melt-quenched amorphous Ge0.07Sb0.25Se0.68
functional: r2SCAN+rVV10
remark: a learned potential made the glass
density: 4.868 g/cm³
Young's modulus: 17.7 GPa
mean coordination: 2.49
mean bond length: 2.551 Å
formation energy: -0.139 eV/atom